| crystal | symmetry | functional | result |
|---|---|---|---|
| BaHgP2Sr | Cmc2_1 | DFT (LDA) | me* 0.15 m₀ |
| NZr4 | Pm-3m | DFT-r2SCAN | mean atomic volume 19 Å³ per atom |